{"formula": "third transition state in the aqueous cleavage of the B-N bond of B(OH)2-NHB(NH2)2 (a cluster model of boron nitride) by HF with H3O⁺", "case": "3 further explicit waters, etchant at 1 mol/L, its parts already together, associative path; at this point: B-N breaks", "xc": "B3LYP-D4/C-PCM", "B-N distance (bond to the leaving group) [Å]": 2.067, "magnitude of the imaginary frequency [cm-1]": 286}
{"formula": "an interstitial N2 molecule in amorphous In-Ga-Zn oxide (In:Ga:Zn = 1:1:4)", "case": "Fermi level at the conduction band minimum, against N2 gas", "xc": "HSE06 hybrid DFT", "remark": "a learned potential made the glass; not checked against measurements; without dispersion", "standard deviation over sites beside voids of the formation energy (charge 0) [eV]": 0.36}
{"formula": "a-In–Ga–Zn–O with cation ratio In:Ga:Zn = 2:1:3", "case": "In atom (bonded to 5 O at 2.01 to 2.32 Å), undefected host, quenched structure no. 2", "xc": "LAK on r2SCAN geometries", "remark": "such values missed their lab check, which had only other elements; a learned potential made the glass", "quadrupole coupling C_Q of ¹¹⁵In [MHz]": 258}
{"formula": "2H-tungsten disulfide", "sg": "P63/mmc", "case": "C(S) center, Δμi = 0 for all elements, relative to the elemental phases", "xc": "r2SCAN+rVV10 with HSE06 band edges", "remark": "not checked against measurements", "formation energy with Fermi level in mid gap [eV]": 3.65, "most stable charge with Fermi level in mid gap [e]": -1}
{"formula": "amorphous InGaZnO4 cooled from the melt at 270 K/ps", "case": "O atom (bonded to 2 Ga and 1 Zn; 3.09 Å from the defect) at an O vacancy holding one H (charge +1; as H on metal; the missing O was bonded to 1 In, 1 Ga and 1 Zn; nearest metals Ga at 1.8 Å, Zn at 1.9 Å, In at 2.2 Å, Zn at 3.2 Å and Ga at 3.2 Å)", "xc": "LAK on r2SCAN geometries", "remark": "such values missed their lab check; a learned potential made the glass", "quadrupole coupling C_Q of ¹⁷O [MHz]": 3.63}
{"formula": "the reaction Ru(cod)(CO)3(g) + 2 H2(g) → Ru(s) + 4 C2H4(g) + 3 CO(g)", "case": "cod: 1,5-cyclooctadiene", "xc": "optB88-vdW//rev-vdW-DF2", "remark": "this method missed its lab check, putting depositions too far uphill", "electronic reaction energy [eV]": 3.62, "reaction free energy with each gas at 1 bar (200 °C) [eV]": 0.08, "reaction free energy with each gas at 1 bar (300 °C) [eV]": -0.64, "reaction free energy with each gas at 1 bar (400 °C) [eV]": -1.34}
{"formula": "(0001) surface of β-Si3N4 bearing 6.0 NH2 and 6.0 NH per square nanometer", "case": "band of the Si-N stretch of NH2 bonded to Si (mixed with the motion of the slab's own bonds; one mode per cell) at the reacting site after the step N-MoF5* + NH3 → N-MoF4(NH2)* + HF (earlier: MoF6 binds at N-H and loses F as HF; one surface proton had also moved), slab model with a cell area of 1.5 nm²", "xc": "r2SCAN+rVV10", "remark": "not checked against measurements; the product may have lower forms; less sure, as it couples to atoms that were held", "infrared intensity (per cell, field normal to the surface) [km/mol]": 17}
{"formula": "reaction MoO(OH)* → MoO* + OH* on Mo/Si-terminated tetragonal MoSi2(110)", "xc": "rev-vdW-DF2", "remark": "this method puts whole depositions too far uphill", "reaction energy (each species adsorbed separately) [eV]": 1.18}
{"formula": "Cu2O(100) slab with 5.6 bridge-bonded OH per nm² (native Cu oxide model)", "case": "reaction butanal → butanal* (bound by its C and its O), 1.43 nm² periodic slab model", "xc": "r2SCAN+rVV10", "C-O distance at the transition state (a bond that the reaction forms) [Å]": 1.82, "O-Cu distance at the transition state (a bond that the reaction forms) [Å]": 2.09, "lower bound on the transition state's imaginary frequency [cm-1]": 172, "zero-point correction to the transition-state energy (relative to the separated reactants) [eV]": 0.03}
{"formula": "amorphous In-Ga-Zn oxide (In:Ga:Zn = 2:1:1)", "case": "O atom (bonded to 1 In and 2 Zn; to 2 In and 2 Zn without the defect; 3.31 Å from the defect) at an O vacancy (charge +2; the missing O was bonded to 3 In; nearest metals In at 2.2 Å, In at 2.5 Å, Ga at 2.7 Å, Zn at 2.7 Å and Zn at 2.8 Å)", "xc": "r2SCAN meta-GGA", "remark": "such values missed their lab check; a learned potential made the glass; includes a lasting rearrangement of the glass", "quadrupole coupling C_Q of ¹⁷O [MHz]": 5.57, "field-gradient asymmetry η": 0.38}
{"formula": "a-In–Ga–Zn–O with cation ratio In:Ga:Zn = 2:2:1", "case": "O atom (bonded to 1 In and 2 Ga; 3.40 Å from the defect) at interstitial H (charge +1; as a hydroxyl; nearest metals Ga at 2.3 Å, Ga at 2.5 Å, Zn at 2.6 Å, In at 2.7 Å and Zn at 3.2 Å)", "xc": "LAK on r2SCAN geometries", "remark": "such values missed their lab check; a learned potential made the glass", "quadrupole coupling C_Q of ¹⁷O [MHz]": -2.39}
{"formula": "the reaction C2H4* → 2 CH2* on Al/Ni-terminated NiAl(110)", "xc": "harmonic transition-state theory on RPBE//rev-vdW-DF2", "remark": "the reactant is unbound in this method, so this means little", "log10 of the forward rate constant in s⁻¹ (200 °C)": -2.4, "log10 of the forward rate constant in s⁻¹ (300 °C)": 0.2, "log10 of the forward rate constant in s⁻¹ (400 °C)": 2.0}
{"formula": "Pca2₁ HfO2 with 9.38% Ba on cation sites, compensated by vacancies on 4.69% of O sites", "case": "zero stress, single Hf29Ba3O61 SQS, homogeneous polarization switching via the tetragonal phase", "xc": "r2SCAN+rVV10", "remark": "this method missed its lab check; a more distorted form of the stress-free polar phase is lower; the tetragonal structure is no minimum here, so the path may pass by others; real films switch at far lower fields", "intrinsic coercive field from the path's steepest slope (forward) [MV/cm]": 34.9, "intrinsic coercive field from the path's steepest slope (backward) [MV/cm]": 18.2}
{"formula": "SiC", "sg": "P63mc", "case": "interstitial H at the Si core of the basal 30° Shockley partial, 4H polytype, Burgers vector 1/3⟨1-100⟩, line along ⟨11-20⟩, glide plane (0001), core structure: glide set, with its core atoms paired along the line, one defect per 12.3 Å of line", "xc": "HSE06 on r2SCAN geometries", "remark": "the same calculation in r2SCAN missed its lab check in Si", "binding energy to the dislocation (positive if they attract, charge +1) [eV]": 1.43, "binding energy to the dislocation (positive if they attract, charge -1) [eV]": 0.28}
{"formula": "dissociation of adsorbed SiH2Cl into adsorbed SiHCl and H on the Co/Si-terminated CoSi2(110) surface", "xc": "harmonic transition-state theory on rev-vdW-DF2", "remark": "this method missed its lab check on barriers", "log10 of the forward rate constant in s⁻¹ (200 °C)": 12.4, "log10 of the forward rate constant in s⁻¹ (300 °C)": 12.6, "log10 of the forward rate constant in s⁻¹ (400 °C)": 12.7, "log10 of the backward rate constant in s⁻¹ (300 °C, per site at unit coverages)": 12.6}
{"formula": "C DB backed by three Si atoms near the interface of SiO2 with the polar faces of 4H-SiC, interface model 3", "case": "0.8 Å into the 4H-SiC from interface 2, the C face, (000-1), of 4H-SiC against SiO2, total charge +1, reaction: C-H → bare C + H in a nearby bond", "xc": "HISS + transition-state theory with a kT/h prefactor", "remark": "one path at one site in one model; the bonds that change differ from those named; the same calculation in HSE06 missed its lab check", "log10 of the zero-point-corrected reverse rate per second (at 125 °C)": 2.2, "log10 of the zero-point-corrected reverse rate per second (at 400 °C)": 6.8}
{"formula": "SiCl4 adsorbed on Si-terminated C54-TiSi2(111)", "xc": "detailed balance with unit sticking on rev-vdW-DF2", "remark": "this method missed its lab check on binding energies", "log10 of the desorption rate constant in s⁻¹ (200 °C)": 12.2, "log10 of the desorption rate constant in s⁻¹ (300 °C)": 12.7, "log10 of the desorption rate constant in s⁻¹ (400 °C)": 13.1}
{"formula": "In2O3 (amorphous)", "case": "O atom (bonded to 4 In; 2.95 Å from the defect) at an O vacancy (charge +2; the missing O was bonded to 4 In; nearest metals In at 2.0 Å, In at 2.4 Å, In at 2.5 Å, In at 2.7 Å and In at 3.2 Å)", "xc": "r2SCAN meta-GGA", "remark": "not checked against measurements; a learned potential made the glass; includes a lasting rearrangement of the glass; without the cell's charged background, about 0.2 eV higher per unit of positive charge; with the core hole its sign may differ", "initial-state O 1s binding-energy shift (relative to its element's mean in the defect-free film) [eV]": 0.25, "initial-state O 1s binding-energy shift (relative to the same atom without the defect) [eV]": -0.14}
{"formula": "aluminum", "sg": "Fm-3m", "case": "brittle cleavage parallel to the (111) crystallographic plane, cleaved between atomic layers spaced 2.30 Å apart", "xc": "PBEsol on rescaled r2SCAN geometries", "remark": "not checked against measurements", "relaxed work of separation (both faces together, in the 1×1 cell) [J/m²]": 1.945, "rigid work of separation (both faces together, unrelaxed) [J/m²]": 1.948, "peak traction (in rigid separation, estimated at r2SCAN's peak opening) [GPa]": 12.3}
{"formula": "reaction SiH2(OH)-Si(OH)3 + HF (Si-Si cleavage, aqueous, Si cluster model)", "case": "3 additional explicit H₂O, etchant at 1 mol L⁻¹, associative reaction path", "xc": "ωB97M-V/C-PCM//B3LYP-D4", "remark": "this method missed its lab check", "Gibbs energy barrier at 25 °C (largest rise from the reactants or any minimum reached first, even off the path) [kJ/mol]": 84.5, "log10 of the Eyring rate per bond in s⁻¹ (25 °C, 1 mol/L of etchant)": -2.0}
{"formula": "the asymmetric 27.8° grain boundary (2 -8 7)/(-10 4 1) (Σ13) in fcc Ir", "xc": "LAK + Landauer transport", "remark": "the same calculation in r2SCAN missed its lab check", "specific resistance [fΩ m²]": 0.573, "mean electron reflection probability (incident from the (2 -8 7) grain) [%]": 52.7, "mean electron reflection probability (incident from the (-10 4 1) grain) [%]": 53.8, "Landauer conductance per area [×10¹⁵ S/m²]": 0.9288}
{"formula": "the reaction C2H2* + O* → CHC* + OH* on Pt(111)", "xc": "r2SCAN+rVV10//rev-vdW-DF2", "remark": "not checked against measurements", "reaction energy (each species adsorbed separately) [eV]": 0.65}
{"formula": "one additional N atom incorporated in an amorphous MoN matrix", "case": "single cell, lowest-energy site, Mo neighbors at 1.92, 1.93 and 2.26 Å, no ZPE", "xc": "RPBE on rescaled r2SCAN geometries", "remark": "not checked against measurements; a most stable site has a host atom moved to another place, and a lower one may have been missed; a learned potential made the glass", "solution energy at the most stable site (per atom, from N2 gas) [eV]": -0.11}
{"formula": "aniline adsorbed on fluorinated wurtzite ZnO(10-10), with 11.9 F per nm²", "case": "molecular adsorption, coverage 0.75 nm⁻²", "xc": "ωB97M-V//r2SCAN+rVV10", "remark": "not checked against measurements; the surface is metastable, as it has a lower form; a bond of the surface opens", "adsorption energy (negative if bound) [eV]": -1.38}